Within r²SCAN ΔSCF, an In atom (with a share of the trapped electrons; neighbours O at 2.06 and 2.15 Å; H at 1.89 Å; nearest metal In at 2.76 Å; 1.55 Å from the defect) at an O vacancy holding one H (charge -1; as H on metal; the missing O was bonded to 2 In and 2 Zn; nearest metals In at 1.5 Å, In at 2.1 Å, Zn at 2.5 Å, Zn at 2.6 Å and Ga at 3.9 Å) in amorphous InGaZnO4 of low density (5.24 g/cm³) (remark: not checked against measurements; a learned potential made the glass; metals trap two of the electrons, and in HSE06 such forms are almost never as stable as charge +1; without the cell's charged background, about 0.2 eV higher per unit of positive charge) is found to have a ΔE_B(In 3d) with respect to the pristine-film In average of 0.39 eV.